Q: What does r2SCAN+SOC give for Hf₂ZrTaN₄ (Pmm2)?
A: The mean density of states in a window of roughly ±0.2 eV centred on EF is 0.345 states/eV per atom.

Q: What does PBEsol give for Mg₃HgSe₄ (Pm3̄m)?
A: The polycrystalline P-wave velocity is 4.468 km s⁻¹, the polycrystalline shear wave velocity is 2.490 km s⁻¹ and the Debye characteristic temperature from elastic data is 298.7 K.